Computed values

With HSE06 + spin-orbit coupling, we obtain for p-type conduction in rhombohedral ZnYPO (R3̄m) a Seebeck coefficient at 900 K (doping 1e+18 per cm³) of 641 μV/K, a Seebeck coefficient at 900 K (doping 1e+19 per cm³) of 442 μV/K, a Seebeck coefficient at 900 K (doping 1e+20 per cm³) of 246 μV/K and a Seebeck coefficient at 900 K (doping 1e+21 per cm³) of 67 μV/K.
Calculations on electrons in In2SnO5 (Cmcm) with r2SCAN + spin-orbit coupling yield a Seebeck coefficient at 900 K (doping 1e+18 per cm³) of -451 μV/K, a Seebeck coefficient at 900 K (doping 1e+19 per cm³) of -257 μV/K and a Seebeck coefficient at 900 K (doping 1e+20 per cm³) of -98 μV/K.
With HSE06 + spin-orbit coupling, we obtain for electrons as charge carriers in alpha-BeI₂ (Ibam) a Seebeck coefficient at 900 K (doping 1e+18 per cm³) of -666 μV/K, a Seebeck coefficient at 900 K (doping 1e+19 per cm³) of -468 μV/K, a Seebeck coefficient at 900 K (doping 1e+20 per cm³) of -273 μV/K and a Seebeck coefficient at 900 K (doping 1e+21 per cm³) of -109 μV/K.
Calculations on holes in antiperovskite Mg3AsN (Pm-3m) with HSE06 + spin-orbit coupling yield a Seebeck coefficient at 900 K (doping 1e+18 per cm³) of 640 μV/K, a Seebeck coefficient at 900 K (doping 1e+19 per cm³) of 442 μV/K, a Seebeck coefficient at 900 K (doping 1e+20 per cm³) of 257 μV/K and a Seebeck coefficient at 900 K (doping 1e+21 per cm³) of 133 μV/K.
Calculations on p-type conduction in rhombohedral CaRb₄Br₆ (R3̄c) with r2SCAN + spin-orbit coupling (remark: The holes are so heavy that they may hop rather than move in bands, which the calculation assumes) yield a Seebeck coefficient at 900 K (doping 1e+18 per cm³) of 790 μV/K, a Seebeck coefficient at 900 K (doping 1e+19 per cm³) of 592 μV/K, a Seebeck coefficient at 900 K (doping 1e+20 per cm³) of 394 μV/K and a Seebeck coefficient at 900 K (doping 1e+21 per cm³) of 200 μV/K.
Calculations on p-type conduction in wurtzite-stannite HgCu₂GeS₄ with HSE06 + spin-orbit coupling yield a Seebeck coefficient at 900 K (doping 1e+18 per cm³) of 713 μV/K, a Seebeck coefficient at 900 K (doping 1e+19 per cm³) of 522 μV/K, a Seebeck coefficient at 900 K (doping 1e+20 per cm³) of 327 μV/K and a Seebeck coefficient at 900 K (doping 1e+21 per cm³) of 150 μV/K.
With HSE06 + spin-orbit coupling, we obtain for electrons as charge carriers in orthorhombic CuLaBaSe₃ (Cmcm) a Seebeck coefficient at 900 K (doping 1e+18 per cm³) of -566 μV/K, a Seebeck coefficient at 900 K (doping 1e+19 per cm³) of -369 μV/K and a Seebeck coefficient at 900 K (doping 1e+20 per cm³) of -183 μV/K.
With HSE06 + spin-orbit coupling, we obtain for electrons as charge carriers in tetragonal LaOBr (P4/nmm) a Seebeck coefficient at 900 K (doping 1e+18 per cm³) of -577 μV/K, a Seebeck coefficient at 900 K (doping 1e+19 per cm³) of -380 μV/K, a Seebeck coefficient at 900 K (doping 1e+20 per cm³) of -193 μV/K and a Seebeck coefficient at 900 K (doping 1e+21 per cm³) of -45 μV/K.
With HSE06 + spin-orbit coupling, we obtain for electrons as charge carriers in hexagonal diamond Si (P6₃/mmc) a Seebeck coefficient at 900 K (doping 1e+18 per cm³) of -632 μV/K, a Seebeck coefficient at 900 K (doping 1e+19 per cm³) of -476 μV/K, a Seebeck coefficient at 900 K (doping 1e+20 per cm³) of -286 μV/K and a Seebeck coefficient at 900 K (doping 1e+21 per cm³) of -130 μV/K.
With r2SCAN + spin-orbit coupling, we obtain for electrons as charge carriers in tetragonal Cu₂SrO₂ (I4₁/amd) a Seebeck coefficient at 900 K (doping 1e+18 per cm³) of -688 μV/K, a Seebeck coefficient at 900 K (doping 1e+19 per cm³) of -491 μV/K, a Seebeck coefficient at 900 K (doping 1e+20 per cm³) of -300 μV/K and a Seebeck coefficient at 900 K (doping 1e+21 per cm³) of -132 μV/K.
Calculations on holes in SbAs3Se6 (P21/m) with r2SCAN + spin-orbit coupling (remark: The undoped crystal's own electrons and holes change the coefficient by 10 μV/K or more up to 10¹⁸ per cm³ at 600 K and up to 10¹⁹ at 900 K, and the second set's often at heavier doping and lower temperature too. Those values, of which some even have their sign reversed, hang on the gap, and on giving electrons and holes the same relaxation time. r2SCAN usually makes a gap too narrow. HSE06 gives these bands a gap of 0.91 eV) yield a Seebeck coefficient at 900 K (doping 1e+18 per cm³) of -148 μV/K, a Seebeck coefficient at 900 K (doping 1e+19 per cm³) of 284 μV/K, a Seebeck coefficient at 900 K (doping 1e+20 per cm³) of 280 μV/K and a Seebeck coefficient at 900 K (doping 1e+21 per cm³) of 112 μV/K.
Calculations on holes in Mg2SiO4 (Fd-3m) with r2SCAN + spin-orbit coupling yield a Seebeck coefficient at 900 K (doping 1e+18 per cm³) of 935 μV/K, a Seebeck coefficient at 900 K (doping 1e+19 per cm³) of 737 μV/K, a Seebeck coefficient at 900 K (doping 1e+20 per cm³) of 538 μV/K and a Seebeck coefficient at 900 K (doping 1e+21 per cm³) of 340 μV/K.
Calculations on electrons in Ba3CaPdO6 (R-3c) with r2SCAN + spin-orbit coupling (remark: The electrons are so heavy that they may hop rather than move in bands, which the calculation assumes) yield a Seebeck coefficient at 900 K (doping 1e+18 per cm³) of -834 μV/K, a Seebeck coefficient at 900 K (doping 1e+19 per cm³) of -635 μV/K, a Seebeck coefficient at 900 K (doping 1e+20 per cm³) of -437 μV/K and a Seebeck coefficient at 900 K (doping 1e+21 per cm³) of -236 μV/K.
Calculations on p-type conduction in monoclinic Al₂Cu₂TeSe₃ (C2) with HSE06 + spin-orbit coupling yield a Seebeck coefficient at 900 K (doping 1e+18 per cm³) of 711 μV/K, a Seebeck coefficient at 900 K (doping 1e+19 per cm³) of 514 μV/K, a Seebeck coefficient at 900 K (doping 1e+20 per cm³) of 322 μV/K and a Seebeck coefficient at 900 K (doping 1e+21 per cm³) of 159 μV/K.
With r2SCAN + spin-orbit coupling, we obtain for p-type conduction in orthorhombic Ti₅CaO₁₁ (Pnma) (remark: The holes are so heavy that they may hop rather than move in bands, which the calculation assumes) a Seebeck coefficient at 900 K (doping 1e+18 per cm³) of 820 μV/K, a Seebeck coefficient at 900 K (doping 1e+19 per cm³) of 622 μV/K, a Seebeck coefficient at 900 K (doping 1e+20 per cm³) of 424 μV/K and a Seebeck coefficient at 900 K (doping 1e+21 per cm³) of 224 μV/K.
Calculations on p-type conduction in triclinic Ba₂B₁₀O₁₇ (P1̄) with HSE06 + spin-orbit coupling (remark: The holes are so heavy that they may hop rather than move in bands, which the calculation assumes) yield a Seebeck coefficient at 900 K (doping 1e+18 per cm³) of 787 μV/K, a Seebeck coefficient at 900 K (doping 1e+19 per cm³) of 588 μV/K, a Seebeck coefficient at 900 K (doping 1e+20 per cm³) of 390 μV/K and a Seebeck coefficient at 900 K (doping 1e+21 per cm³) of 191 μV/K.
Calculations on p-type conduction in orthorhombic RbLi₂N₃H₆ (Cmcm) with r2SCAN + spin-orbit coupling yield a Seebeck coefficient at 900 K (doping 1e+18 per cm³) of 758 μV/K, a Seebeck coefficient at 900 K (doping 1e+19 per cm³) of 559 μV/K, a Seebeck coefficient at 900 K (doping 1e+20 per cm³) of 361 μV/K and a Seebeck coefficient at 900 K (doping 1e+21 per cm³) of 164 μV/K.
With HSE06 + spin-orbit coupling, we obtain for electrons as charge carriers in tetragonal BiMgBaF (P4/nmm) a Seebeck coefficient at 900 K (doping 1e+18 per cm³) of -506 μV/K, a Seebeck coefficient at 900 K (doping 1e+19 per cm³) of -354 μV/K, a Seebeck coefficient at 900 K (doping 1e+20 per cm³) of -187 μV/K and a Seebeck coefficient at 900 K (doping 1e+21 per cm³) of -96 μV/K.
Calculations on electrons as charge carriers in tetragonal Li₂B₄O₇ (I4₁cd) with r2SCAN + spin-orbit coupling yield a Seebeck coefficient at 900 K (doping 1e+18 per cm³) of -587 μV/K, a Seebeck coefficient at 900 K (doping 1e+19 per cm³) of -390 μV/K, a Seebeck coefficient at 900 K (doping 1e+20 per cm³) of -201 μV/K and a Seebeck coefficient at 900 K (doping 1e+21 per cm³) of -55 μV/K.
Calculations on electrons as charge carriers in hexagonal LiTcO₄·3H₂O (P6₃mc) with HSE06 + spin-orbit coupling (remark: The electrons are so heavy that they may hop rather than move in bands, which the calculation assumes) yield a Seebeck coefficient at 900 K (doping 1e+18 per cm³) of -904 μV/K, a Seebeck coefficient at 900 K (doping 1e+19 per cm³) of -706 μV/K, a Seebeck coefficient at 900 K (doping 1e+20 per cm³) of -507 μV/K and a Seebeck coefficient at 900 K (doping 1e+21 per cm³) of -307 μV/K.
With HSE06 + spin-orbit coupling, we obtain for electrons in γ-TeO2 (P212121) a Seebeck coefficient at 900 K (doping 1e+18 per cm³) of -684 μV/K, a Seebeck coefficient at 900 K (doping 1e+19 per cm³) of -486 μV/K, a Seebeck coefficient at 900 K (doping 1e+20 per cm³) of -292 μV/K and a Seebeck coefficient at 900 K (doping 1e+21 per cm³) of -123 μV/K.
Calculations on electrons as charge carriers in tetragonal NaKO (P4/nmm) with r2SCAN + spin-orbit coupling yield a Seebeck coefficient at 900 K (doping 1e+18 per cm³) of -514 μV/K, a Seebeck coefficient at 900 K (doping 1e+19 per cm³) of -318 μV/K and a Seebeck coefficient at 900 K (doping 1e+20 per cm³) of -141 μV/K.
With HSE06 + spin-orbit coupling, we obtain for p-type conduction in orthorhombic MgCa₂O₃ (Immm) a Seebeck coefficient at 900 K (doping 1e+18 per cm³) of 795 μV/K, a Seebeck coefficient at 900 K (doping 1e+19 per cm³) of 597 μV/K, a Seebeck coefficient at 900 K (doping 1e+20 per cm³) of 400 μV/K and a Seebeck coefficient at 900 K (doping 1e+21 per cm³) of 217 μV/K.
Calculations on electrons as charge carriers in monoclinic Sr₄BaO₅ (C2/m) with r2SCAN + spin-orbit coupling yield a Seebeck coefficient at 900 K (doping 1e+18 per cm³) of -661 μV/K, a Seebeck coefficient at 900 K (doping 1e+19 per cm³) of -463 μV/K, a Seebeck coefficient at 900 K (doping 1e+20 per cm³) of -269 μV/K and a Seebeck coefficient at 900 K (doping 1e+21 per cm³) of -100 μV/K.